Formula & Symmetry & Case & Functional & Remark & Relative energy vs. the P-3m1 ordering with 29% heteroatomic pairs [meV/atom] \\
\hline
Ge2Sc2Te5 & P3m1 & - & SCAN & doubtful: it includes the strain energy of another functional's geometry & 2.033 \\
Ge2Au2Te5 & P-3m1 & P-3m1-type order, 14% pairs of dissimilar atoms & r2SCAN meta-GGA & doubtful: it includes the strain energy of another functional's geometry & -30.64 \\